First-principles data

Crystal & Space group & System & Method & Remark & E$_f$ [eV] \\
\hline
AlIn$_5$PSb$_5$ & P1 & neutral interstitial oxygen (O$_{\mathrm{i}}$), 36-atom cell, from the pure elements & r2SCAN & - & -2.32 \\
GeLaPRu$_2$ & I4mm & neutral missing ruthenium atom (v$_{\mathrm{Ru}}$), 25-atom cell, from the pure elements & r²SCAN+SOC & - & 1.70 \\
Ni$_7$Sn$_8$ & P2/m & neutral missing tin atom (v$_{\mathrm{Sn}}$) (next to 5 Ni and 1 Sn), 30-atom cell, Ni-rich & r2SCAN & - & 1.53 \\
PdPt$_6$V & P4/mmm & neutral missing palladium atom (Va$_{\mathrm{Pd}}$), 32-atom cell, from the pure elements & PBEsol & - & 1.15 \\
ordered Sn$_{0.5}$Ge$_{0.25}$Si$_{0.25}$ & Cm & neutral missing germanium atom (v$_{\mathrm{Ge}}$) (next to 4 Sn), 24-atom cell, from the pure elements & PET-MAD-S 1.6 (machine-learned potential) & - & 1.81 \\
Au$_3$In$_3$PdSn$_3$ & P3m1 & neutral missing gold atom (v$_{\mathrm{Au}}$) (next to 1 Au, 1 In and 6 Sn), 30-atom cell, from the pure elements & PET-OMat-S (machine-learned potential) & - & 1.05 \\
Pb3Se2Te & P2/m & neutral Pb vacancy (site 4 of 4), 24-atom cell, from the pure elements & PET-MAD-S 1.6 (machine-learned potential) & - & 1.47 \\
AuMoTi$_2$ & Fm$\bar{3}$m & neutral missing gold atom (v$_{\mathrm{Au}}$), 32-atom cell, from the pure elements & r²SCAN-L & doubtful: it includes the strain energy of another functional's geometry & 2.12 \\